{"compound": "Si-I", "system": "Zn_{Si}–Li_{i} complex, charge 0, spin 1/2, about C1 symmetry, nucleus: Zn with 4 Si at 2.31 to 2.50 Å and 1 Li at 2.38 Å, part of the defect, 2.5 Å from the atom with the most spin", "method": "HSE06", "remark": "probably depends on the cell's size; the isotropic part lacks core polarization", "isotropic hyperfine coupling constant of ⁶⁷Zn [MHz]": -11.8, "⁶⁷Zn anisotropic hyperfine constant b (A∥ = a + 2b) [MHz]": 7.55}
{"compound": "CH3O on Ir(111) with 1.9 preadsorbed MeCp ligands per nm²", "system": "in-plane cell area 1.61 nm²", "method": "r2SCAN+rVV10//rev-vdW-DF2", "remark": "the same calculation in rev-vdW-DF2 missed its lab check on clean surfaces", "formation energy (gas-phase references: CH4, H2O, H2) [eV]": 1.12}
{"compound": "surface step N2H4* + I* → NH2NH* + HI* on an Mo(321) slab carrying 5.4 preadsorbed I atoms per nm²", "system": "in-plane cell area 1.11 nm²", "method": "r2SCAN+rVV10//rev-vdW-DF2", "remark": "the same calculation in rev-vdW-DF2 missed its lab check on clean surfaces' barriers; the layer rearranges into a higher form than its reference, and a lower one may exist; it binds differently on the clean surface", "transition-state energy relative to that on the clean surface, both referenced to the gas phase [eV]": 1.58}
{"compound": "B4 ZnO", "system": "Ag_{Zn}–F_{O} complex, charge +1, spin 1/2, about Cs symmetry, nucleus: Zn with 4 O at 1.96 to 1.99 Å, 3.25 Å from the atom with the most spin, mean of 2 alike", "method": "PBEsol on HSE06 geometries", "CQ(⁶⁷Zn) [MHz]": 4.43, "Voronoi spin population of the atom [electrons]": 0.005}
{"compound": "(001)-oriented SnF4 surface", "system": "reaction Sn* + 4 F* + 2 NH3(g) → Sn vacancy + SnF4(NH3)2(g) at a top Sn atom (originally bonded to 6 F), surface area of 1.65 nm² per cell", "method": "ωB97M-V//r2SCAN+rVV10", "remark": "not checked against measurements", "energy of the overall reaction per atom removed [eV]": 1.89}
{"compound": "amorphous SiO2 with 4.1 OH per nm²", "system": "reaction O-H* + O-VCl3* → (O)2VCl2* + HCl (later ligand exchange; following O-H* + VCl4 → O-VCl3* + HCl; the grafted V is bonded to one O and one OH of the surface), 1.45 nm² cell", "method": "transition-state theory on rev-vdW-DF2//r2SCAN+rVV10", "remark": "r2SCAN+rVV10 missed its lab check on barriers; one patch of a glass that a learned potential made", "log10(k/s⁻¹) at 100 °C": 3.7, "log10(k/s⁻¹) at 200 °C": 5.5, "log10(k/s⁻¹) at 300 °C": 6.8, "log10(k/s⁻¹) at 400 °C": 7.6}
{"compound": "amorphous oxide with a metal composition of In:Ga:Zn = 1:4:1", "system": "H atom (of a hydroxyl; nearest O at 0.983 and 1.90 Å; its O has Zn at 1.99 Å (which has 4 O), Ga at 2.04 Å (5 O), Zn at 2.17 Å (4 O)) at an O vacancy holding two H (charge +2; as one H on metal and a hydroxyl; the missing O was bonded to 1 In, 1 Ga and 1 Zn; nearest metals Ga at 2.1 Å, Zn at 2.2 Å, In at 2.7 Å, Ga at 2.8 Å and Zn at 3.1 Å)", "method": "LAK on r2SCAN geometries", "remark": "such values missed their lab check, which had only other elements; a learned potential made the glass", "²H quadrupole coupling constant C_Q [MHz]": 0.242, "ηQ": 0.03}
{"compound": "wurtzite ZnS containing 50 at.% cadmium relative to total cations", "system": "zero stress, one Zn24Cd24S48 special quasirandom structure (SQS), single-domain", "method": "r²SCAN", "remark": "not checked against measurements", "e33 [C/m²]": 0.33, "e31 [C/m²]": -0.20, "e15 [C/m²]": -0.16, "effective thin-film piezoelectric coefficient e31,f [C/m²]": -0.33}